According to harmonic transition-state theory on optB88-vdW//rev-vdW-DF2, the reaction C2H4* → CH2CH* + H* on Rh(111) precovered with 4.0 CH per nm² (1.01 nm² cell) (remark: the same calculation in rev-vdW-DF2 missed its lab check on clean surfaces' barriers) has a 200 °C forward rate constant, log10(k/s⁻¹) of 9.0, a 300 °C forward rate constant, log10(k/s⁻¹) of 9.6, a 400 °C forward rate constant, log10(k/s⁻¹) of 10.0 and a log10 of the reverse rate constant in s⁻¹ at 300 °C, per site at unit coverages of 9.2.
At the unimolecular rate theory on ωB97M-V//PBE0-D3(BJ) level, gaseous Al(C2H5)2I (10 Pa in 100 Pa of N2) (remark: this method missed its lab check on main-group rates) shows a log₁₀ of the overall single-step unimolecular decomposition rate (s⁻¹) at 100 °C of -6.9, a log₁₀ of the overall single-step unimolecular decomposition rate (s⁻¹) at 200 °C of -2.7, a log₁₀ of the overall single-step unimolecular decomposition rate (s⁻¹) at 300 °C of 0.1, a log₁₀ of the overall single-step unimolecular decomposition rate (s⁻¹) at 400 °C of 2.1 and a thermal decomposition temperature, defined by k = 0.01 s⁻¹ for total one-step unimolecular decomposition of 220 °C.
At the r²SCAN+rVV10 level, a free-standing (011) film of 8 cation layers cut from polar orthorhombic (Pca21) ZrO2 (polar axis c, at -1.5% biaxial strain, with 1 × (OH⁻ added on the positive face and H⁺ added on the negative face) per 37 Å² cell) (remark: not checked against measurements) shows a deviation of the cation interplanar spacing d_1,2 from its bulk value (planes indexed from the surface with positive polarization charge) of -21.7 %, a deviation of the cation interplanar spacing d_2,3 from its bulk value (planes indexed from the surface with positive polarization charge) of 10.3 %, a deviation of the cation interplanar spacing d_3,4 from its bulk value (planes indexed from the surface with positive polarization charge) of -2.9 %, a deviation of the cation interplanar spacing d_4,5 from its bulk value (planes indexed from the surface with positive polarization charge) of 2.2 %, a deviation of the cation interplanar spacing d_5,6 from its bulk value (planes indexed from the surface with positive polarization charge) of -1.9 % and a deviation of the cation interplanar spacing d_6,7 from its bulk value (planes indexed from the surface with positive polarization charge) of 4.1 %.
According to scalar-relativistic ωB97M-V, a single gas-phase pair of neutral Zn and Ge atoms (lowest-lying state found, measured from the free-atom dissociation limit) (remark: not checked against measurements) has an interatomic potential at 2 Å of 0.327 eV and an interatomic potential at 2.2 Å of -0.394 eV.
According to optB88-vdW//r²SCAN+rVV10, H2 adsorbed on Mo(110) surface covered by half a monolayer of oxygen on triply coordinated sites in a (2×1) pattern (lateral cell area: 1.12 nm²) (remark: not checked against measurements) has an adsorption energy of the intact molecule, negative when bound of 0.02 eV.
According to transition-state theory on rev-vdW-DF2//r²SCAN+rVV10, tetrakis(dimethylamido)hafnium adsorbed on a full inhibitor layer of acetylacetone (enol) (bound by Hacac → C5H7O2* + ½ H2; 2.5 per nm²), less one molecule per cell, on bare Ru(0001) (1.57 nm² cell, gas at 10 Pa) (remark: not checked against measurements; with estimated vibrations) has a log10 of the equilibrium fractional coverage by the intact molecule at 250 °C, ignoring reactions of -8.2.
According to HSE06 on r²SCAN geometries, an In atom (bonded to 5 O; 3.99 Å from the defect) at an O vacancy holding one H (charge +1; as H on metal; the missing O was bonded to 3 In; nearest metals In at 1.9 Å, In at 2.0 Å, In at 2.9 Å, In at 3.6 Å and In at 3.7 Å) in non-crystalline In₂O₃ (remark: such values missed their lab check, which had only other elements; a learned potential made the glass) has a C_Q (e²qQ/h) of ¹¹⁵In of 246 MHz.
At the transition-state theory on r²SCAN+rVV10 level, the reaction O-H* + Ru(tmm)(CO)3 → O-Ru(CO)3(tmm·H)* (Ru(tmm)(CO)3 = tricarbonyl(trimethylenemethane)ruthenium) on β-Si₃N₄(0001) surface with OH and NH densities of 6.0 and 6.0 nm⁻², respectively (1.50 nm² supercell, gas pressure 10 Pa) (remark: this method missed its lab check on sticking probabilities; a lower path may exist; the product can fall back, so it assumes a further step that takes 1 s; the slab has a lower form) shows a log10 of the net rate per site in s⁻¹ at 150 °C, ignoring competing reactions of -10.5, a log10 of the net rate per site in s⁻¹ at 250 °C, ignoring competing reactions of -9.5, a log10 of the net rate per site in s⁻¹ at 350 °C, ignoring competing reactions of -10.2 and a log10 of the net rate per site in s⁻¹ at 450 °C, ignoring competing reactions of -10.7.